DFT results

Q: What does scalar-relativistic r2SCAN give for a single gas-phase pair of neutral Ne and Kr atoms (lowest potential curve found, separated-atom asymptote set to zero) (remark: this method missed its lab check on noble gases' repulsion below 80 eV)?
A: The pair potential V(r) at r = 0.45 Å is 1010.2 eV, the pair potential V(r) at r = 0.5 Å is 756.5 eV, the pair potential V(r) at r = 0.6 Å is 446.0 eV, the pair potential V(r) at r = 0.7 Å is 264.8 eV, the pair potential V(r) at r = 0.8 Å is 159.1 eV and the pair potential V(r) at r = 0.9 Å is 99.12 eV.

Task: estimate the scalar-relativistic ωB97M-V result for a single gas-phase pair of neutral Li and Ta atoms (lowest potential curve found, separated-atom asymptote set to zero) (remark: not checked against measurements; lacks spin-orbit coupling, which matters here).
Answer: pair potential V(r) at r = 1.3 Å 8.093 eV, pair potential V(r) at r = 1.4 Å 5.532 eV, pair potential V(r) at r = 1.5 Å 3.937 eV, pair potential V(r) at r = 1.6 Å 2.917 eV, pair potential V(r) at r = 1.8 Å 1.210 eV and pair potential V(r) at r = 2 Å 0.058 eV

Task: estimate the scalar-relativistic Hartree-Fock result for an isolated pair of neutral Xe and Os atoms (lowest electronic state found, relative to the separate atoms) (remark: not checked against measurements; lacks spin-orbit coupling, which matters here).
Answer: pair potential V(r) at r = 3.25 Å 0.449 eV

Q: What does scalar-relativistic Hartree-Fock give for a single gas-phase pair of neutral N and Br atoms (lowest potential curve found, separated-atom asymptote set to zero) (remark: not checked against measurements)?
A: The pair potential V(r) at r = 1.5 Å is 1.485 eV and the pair potential V(r) at r = 1.6 Å is 0.433 eV.

Q: What does scalar-relativistic Hartree-Fock give for a single gas-phase pair of neutral He and Na atoms (lowest potential curve found, separated-atom asymptote set to zero) (remark: not checked against measurements)?
A: The pair potential V(r) at r = 0.05 Å is 4641.8 eV, the pair potential V(r) at r = 0.07 Å is 2992.6 eV, the pair potential V(r) at r = 0.1 Å is 1815.7 eV, the pair potential V(r) at r = 0.125 Å is 1291.8 eV, the pair potential V(r) at r = 0.15 Å is 956.4 eV and the pair potential V(r) at r = 0.2 Å is 565.7 eV.

Task: estimate the scalar-relativistic LDA result for an isolated pair of neutral Na and Mn atoms (lowest electronic state found, relative to the separate atoms) (remark: not checked against measurements).
Answer: pair potential V(r) at r = 2.8 Å -0.321 eV

Q: What does scalar-relativistic ωB97M-V give for a single gas-phase pair of neutral Sn and Bi atoms (lowest potential curve found, separated-atom asymptote set to zero) (remark: not checked against measurements)?
A: The pair potential V(r) at r = 0.4 Å is 8969.4 eV, the pair potential V(r) at r = 0.45 Å is 6306.0 eV, the pair potential V(r) at r = 0.5 Å is 4592.1 eV, the pair potential V(r) at r = 0.6 Å is 2597.4 eV, the pair potential V(r) at r = 0.7 Å is 1515.2 eV and the pair potential V(r) at r = 0.8 Å is 919.0 eV.

Task: estimate the scalar-relativistic CCSD(T) result for an isolated pair of neutral Ge and Xe atoms (lowest electronic state found, relative to the separate atoms) (remark: not checked against measurements).
Answer: pair potential V(r) at r = 1.3 Å 63.06 eV, pair potential V(r) at r = 1.4 Å 43.95 eV, pair potential V(r) at r = 1.5 Å 30.69 eV, pair potential V(r) at r = 1.6 Å 21.42 eV, pair potential V(r) at r = 1.8 Å 10.38 eV and pair potential V(r) at r = 2 Å 4.956 eV

Task: estimate the scalar-relativistic LDA result for a single gas-phase pair of neutral Cr and Os atoms (lowest potential curve found, separated-atom asymptote set to zero) (remark: not checked against measurements; lacks spin-orbit coupling, which matters here).
Answer: pair potential V(r) at r = 1.6 Å -2.014 eV, pair potential V(r) at r = 1.8 Å -4.283 eV and pair potential V(r) at r = 2 Å -4.313 eV

Task: estimate the scalar-relativistic ωB97M-V result for a single gas-phase pair of neutral Cr and Ta atoms (lowest potential curve found, separated-atom asymptote set to zero) (remark: not checked against measurements; lacks spin-orbit coupling, which matters here).
Answer: pair potential V(r) at r = 1.6 Å 3.035 eV, pair potential V(r) at r = 1.8 Å 0.211 eV and pair potential V(r) at r = 2 Å -0.469 eV

Q: What does scalar-relativistic LDA give for an isolated pair of neutral Cr and Hf atoms (lowest electronic state found, relative to the separate atoms) (remark: not checked against measurements)?
A: The pair potential V(r) at r = 0.3 Å is 9558.3 eV, the pair potential V(r) at r = 0.35 Å is 6351.0 eV, the pair potential V(r) at r = 0.4 Å is 4305.5 eV, the pair potential V(r) at r = 0.45 Å is 2983.1 eV, the pair potential V(r) at r = 0.5 Å is 2121.3 eV and the pair potential V(r) at r = 0.6 Å is 1140.2 eV.

Task: estimate the scalar-relativistic LDA result for a single gas-phase pair of neutral Sb and Xe atoms (lowest potential curve found, separated-atom asymptote set to zero) (remark: not checked against measurements).
Answer: pair potential V(r) at r = 3.75 Å -0.066 eV and pair potential V(r) at r = 4 Å -0.069 eV

Task: estimate the scalar-relativistic Hartree-Fock result for an isolated pair of neutral Cr and Ni atoms (lowest electronic state found, relative to the separate atoms) (remark: not checked against measurements).
Answer: pair potential V(r) at r = 1.2 Å 31.51 eV, pair potential V(r) at r = 1.3 Å 22.10 eV, pair potential V(r) at r = 1.4 Å 15.85 eV, pair potential V(r) at r = 1.5 Å 11.52 eV, pair potential V(r) at r = 1.6 Å 8.530 eV and pair potential V(r) at r = 1.8 Å 4.647 eV

Q: What does scalar-relativistic Hartree-Fock give for a single gas-phase pair of neutral Sc and Rb atoms (lowest potential curve found, separated-atom asymptote set to zero) (remark: not checked against measurements)?
A: The pair potential V(r) at r = 1.2 Å is 70.44 eV, the pair potential V(r) at r = 1.3 Å is 50.11 eV, the pair potential V(r) at r = 1.4 Å is 36.30 eV, the pair potential V(r) at r = 1.5 Å is 26.58 eV, the pair potential V(r) at r = 1.6 Å is 19.52 eV and the pair potential V(r) at r = 1.8 Å is 10.75 eV.

Task: estimate the scalar-relativistic ωB97M-V result for an isolated pair of neutral V and Ag atoms (lowest electronic state found, relative to the separate atoms) (remark: not checked against measurements).
Answer: pair potential V(r) at r = 0.6 Å 1006.8 eV, pair potential V(r) at r = 0.7 Å 560.6 eV, pair potential V(r) at r = 0.8 Å 326.9 eV, pair potential V(r) at r = 0.9 Å 199.5 eV, pair potential V(r) at r = 1 Å 125.6 eV and pair potential V(r) at r = 1.1 Å 80.55 eV

Q: What does scalar-relativistic ωB97M-V give for a single gas-phase pair of neutral C and Hf atoms (lowest potential curve found, separated-atom asymptote set to zero) (remark: not checked against measurements; lacks spin-orbit coupling, which matters here)?
A: The pair potential V(r) at r = 1.4 Å is 0.798 eV, the pair potential V(r) at r = 1.5 Å is -1.725 eV and the pair potential V(r) at r = 1.6 Å is -3.171 eV.